Computed values

triclinic Ta$_{11}$O$_2$ (#1) / r²SCAN (remark: with most of the surface rearranged) / crystal elongation from the Wulff construction: 1.04 / flatness of the Wulff polyhedron: 1.06 / relative area of the most exposed facet family in the Wulff construction: 16 % / weighted surface energy of the Wulff shape: 2.406 J/m^2 / formation energy of a 5 nm nanoparticle: -0.304 eV/atom / equilibrium morphology sphericity: 0.94
rhombohedral SnIn$_3$O$_6$ (#148) / HSE06 / net magnetization: 0.0 μB per atom
trigonal Hf$_6$C (#162) / LDA / ρ$_{calc}$: 13.57 g/cc / E$_{hull}$ (compound itself excluded from the hull): 78 meV per atom / total density of states (TDOS) at E$_F$: 0.60 per eV per atom
cubic YC (yttrium monocarbide) (#225), no spin / r²SCAN / heat of formation: -0.1 eV/atom